With r2SCAN, we obtain for Cu self-diffusion along the Σ9 (221)[1-10] symmetric tilt grain boundary in fcc Cu (remark: this method missed its lab check) an activation energy for Cu vacancy migration along [11̄0] of 0.26 eV, an activation energy for Cu vacancy migration along [114̄] of 0.26 eV, a migration energy of the Cu self-interstitial atom (SIA) in the [11̄0] direction of 0.24 eV and a migration energy of the Cu self-interstitial atom (SIA) in the [114̄] direction of 0.40 eV.